We ran rev-vdW-DF2 on N2H4 adsorbed on a Ru(0001) slab already carrying 1.3 chd per nm² (1.59 nm² cell, chd: 1,3-cyclohexadiene) (remark: the search may have missed a lower arrangement of the layer) and found that its smallest bond length between N of the adsorbate and Ru of the surface is 2.19 Å, its N–H bond distance in the adsorbate is 1.03 Å and its intra-adsorbate N–N bond length is 1.47 Å.